- rhombohedral Mg2O6SiZr (R3): GGA-PBEsol bulk modulus 202 GPa
- Cs2MgSi (Cmcm): GGA-PBEsol volume 40.2 Å³/atom
- rhombohedral Y3TaCo8 intermetallic (R3m): optB88-vdW density of states within about 0.4 eV of the Fermi level 1.345 states/eV per atom, largest spin moment on one atom 0.000 μB
- monoclinic antimony triiodide (C2/m), fixed RuI3 cell: rVV10 shear modulus (Hill average) 17.74 GPa, Young's modulus (Hill average) 48.11 GPa, Poisson's ratio (Hill average) 0.356
- monoclinic GeNiRhSi3 (P2/m): optPBE-vdW (remark: doubtful: it includes the strain energy of another functional's geometry) energy relative to the Pm order 15.50 meV/atom
- monoclinic lanthanum yttrium tantalum oxide (LaYTa2O8) (P2), shear strain of +3.6% between the [010] and [001] directions: GGA-PBEsol energy relative to the unstrained cell 3.293 meV/atom, shear stress 2.276 GPa
- tetragonal ZnTiGa2 intermetallic (P4/mmm): PET-MAD-S 1.6 (machine-learned potential) shear modulus (Hill average) 49.33 GPa, Young's modulus (Hill average) 124.9 GPa, elastic constant C11 152.4 GPa, elastic constant C12 57.23 GPa, elastic constant C13 59.55 GPa, elastic constant C33 142.2 GPa
- trigonal titanium tin platinum sulfide (Ti2SnPtS8) (P3m1): GFN1-xTB (tight binding) (remark: doubtful: it relaxed to a cell whose proportions differ from the given one's by over 8%) volume 17.1 Å³/atom
- tetragonal copper bismuth telluride (CuBiTe2) (I-42d): r²SCAN volume 33.9 Å³/atom
- orthorhombic cerium iron silicide (CeFeSi2) (Cmcm): HSE06 calculated band gap 0.00 eV
- triclinic C19H14F6N2 (P-1), under 0.5 GPa: HSE06+D3 (remark: doubtful) hole mass (harmonic mean over directions) 4.821 m_e
- tetragonal lead mercury zinc telluride (PbHg2ZnTe4) (I-4): SG4 elastic constant C44 -5.01 GPa